Calculated properties

| Compound | Space group | Case | Functional | Electronic DOS in a window of about ±0.4 eV centered on the Fermi energy [states/eV per atom] |
|---|---|---|---|---|
| Hf$_2$NbN$_3$ | Immm | neutral $\mathrm{v_{Hf}}$, 30 atoms per supercell | DFT (PBEsol) | 0.325 |